{"compound": "gaseous WCl5(OH2)", "system": "name: aquapentachlorotungsten", "method": "binary-encounter-Bethe (BEB) theory on G0W0 levels//ωB97X-D3(BJ)", "remark": "not checked against measurements", "total electron ionization (EI) cross-section maximum [Å²]": 25.0, "E(σ_max) for electron-impact ionization [eV]": 70}
{"compound": "gaseous NHCl", "system": "name: chlorohydridonitrogen", "method": "binary-encounter-Bethe (BEB) theory on G0W0 levels//ωB97X-D3(BJ)", "remark": "this method missed its lab check", "total electron ionization (EI) cross-section maximum [Å²]": 5.54}
{"compound": "gaseous Mg(SH)2", "system": "name: bis(sulfanyl)magnesium", "method": "binary-encounter-Bethe (BEB) theory on Hartree-Fock orbitals with an ωB97M-V threshold", "remark": "this method missed its lab check", "total electron ionization (EI) cross-section maximum [Å²]": 11.3}
{"compound": "gaseous CrCp(NH2)", "system": "name: amido(cyclopentadienyl)chromium", "method": "binary-encounter-Bethe (BEB) theory on G0W0 levels//ωB97X-D3(BJ)", "remark": "not checked against measurements", "total electron ionization (EI) cross-section maximum [Å²]": 19.4, "E(σ_max) for electron-impact ionization [eV]": 75}
{"compound": "gaseous SnCl2(NMe2)2", "system": "name: dichlorobis(dimethylamido)tin", "method": "binary-encounter-Bethe (BEB) theory on Hartree-Fock orbitals with an ωB97M-V threshold", "remark": "this method missed its lab check", "total electron ionization (EI) cross-section maximum [Å²]": 24.2}
{"compound": "gaseous BMe2Br", "system": "name: bromodimethylborane", "method": "binary-encounter-Bethe (BEB) theory on G0W0 levels//ωB97X-D3(BJ)", "remark": "this method missed its lab check", "total electron ionization (EI) cross-section maximum [Å²]": 12.6}
{"compound": "gaseous SnH3(NHMe)", "system": "name: trihydrido(methylamido)tin", "method": "binary-encounter-Bethe (BEB) theory on Hartree-Fock orbitals with an ωB97M-V threshold", "remark": "this method missed its lab check", "total electron ionization (EI) cross-section maximum [Å²]": 10.4}
{"compound": "gaseous Se(CF3)", "system": "name: (trifluoromethyl)selenium", "method": "binary-encounter-Bethe (BEB) theory on G0W0 levels//ωB97X-D3(BJ)", "remark": "this method missed its lab check", "total electron ionization (EI) cross-section maximum [Å²]": 8.65}